Simulation summary

Ca3Bi3As2PSe2S [P1] by CAM-B3LYP (remark: doubtful: it includes the strain energy of another functional's geometry) => energy of mixing from Ca3Bi3As2PS3 and Ca3Bi3As2PSe3 in the Cm structure 1.347 meV/atom